- wurtzite lithium bromide (space group P6_3mc): r2SCAN+rVV10 minimum directional electron effective mass 0.41 m_e, largest principal value of the conduction-band effective mass tensor 0.42 m_e, energy separation to the next conduction band at the CBM 2.05 eV, minimum interband spacing to the next-higher band over near-edge electron states 1.92 eV, abs(Ec↑ − Ec↓) 0.00 eV, mh* along the lightest direction 1.04 m_e